Simulation summary

Task: estimate the PET-OMAD-S (machine-learned potential) result for ordered ZnSn0.75Si0.25P2 in No. 5.
Answer: shear modulus (Hill average) 39.25 GPa, Young's modulus (Hill average) 100.0 GPa, highest zone-centre vibration of the computed cell 430.1 cm⁻¹, energy of mixing from ZnSnP2 and ZnSiP2 in the I-42d structure 12.56 meV/atom, Poisson's ratio (Hill average) 0.274 and longitudinal speed of sound in a polycrystal 5.389 km/s

Q: What does r²SCAN give for La substituting for Ca in Ca2RuZn3 in R-3m (1 in 8)?
A: The density of states within about 0.4 eV of the Fermi level is 0.510 states/eV per atom.

Task: estimate the HSE06 result for a (110) slab of intermetallic Nb8In in No. 139 (20.8 Å film) (remark: doubtful: it includes the strain energy of another functional's geometry).
Answer: surface energy 2.68 J/m2

Task: estimate the PBEsol result for a neutral nitrogen monovacancy (site 2 of 3) in hafnium molybdenum nitride Hf5MoN6 in No. 187 (48-atom cell, from the pure elements).
Answer: defect formation energy 3.61 eV

Q: What does HSE06 give for Cl substituting for S (site 2 of 4) in TaMoS2Te2 in P3m1 (1 in 12)?
A: The net spin moment of the cell is 5.715 μB and the largest spin moment on one atom is 0.478 μB.

Task: estimate the HSE06 result for arsenic substituting for antimony in ordered In0.75Al0.25P0.75Sb0.25 in No. 6 (1 in 4).
Answer: calculated widest gap near the Fermi level 0.852 eV and calculated gap between filled and empty levels 0.852 eV

Q: What does OFR2 give for a neutral Pt-on-Si antisite (next to 2 Pt and 1 Si) in La3Pt2Si4 in C2/m (27-atom cell)?
A: The density of states within about 0.4 eV of the Fermi level is 0.588 states/eV per atom.

Q: What does PBEsol give for a neutral magnesium monovacancy in intermetallic MgSc2Hf in No. 166 (36-atom cell) (remark: doubtful: it relaxed to a cell whose proportions differ from the given one's by over 8%)?
A: The density of states within about 0.4 eV of the Fermi level is 1.277 states/eV per atom.